DFT results

compound & space group & case & functional & remark & result & experimental value \\
\hline
Ga8Te2Se5S & P3m1 & -1.5% uniaxial strain along [11-20], other dimensions held & HSE06@PBE & - & theoretical smallest direct gap 0.949 eV & - \\
wurtzite ZnS & P63mc & -2.4% biaxial strain in the (0001) plane & GW (G0W0@LDA) & - & theoretical band gap 3.45 eV & unstrained ZnS (2H, P63mc): band gap 3.91 eV (2 K, gap at Gamma) \\
GaAl$_{2}$N$_{3}$ & P$\bar{3}$m1, No. 164 & - & LDA & - & volume 8.5 Å³ per atom & - \\
SrPbZr$_{2}$O$_{6}$ & I$\bar{4}$2m, No. 121 & biaxially strained by +3% in the (001) plane & PBE & - & hole mass (harmonic mean over directions) 1.633 m_e & - \\
WSn$_{2}$ & P6$_{4}$22, No. 181 & - & MACE-MPA-0 (machine-learned potential) & without LO-TO splitting & highest zone-center phonon 154 cm⁻¹ & - \\
NbMnCo$_{3}$Cu$_{3}$ & P$\bar{4}$m2, No. 115 & - & PBEsol & - & largest spin moment on one atom 3.319 μB & - \\
SrZrO2Te & P4/mmm & - & PBEsol & - & lowest optical phonon at the zone centre (negative if imaginary) -144.1 cm⁻¹; mean electronic relative permittivity 7.260; long-wavelength refractive index (mean over directions) 2.694 & - \\
CdZnO$_{2}$ & P$\bar{4}$m2, No. 115 & - & r2SCAN+rVV10 & - & formation energy -1.40 eV per atom & - \\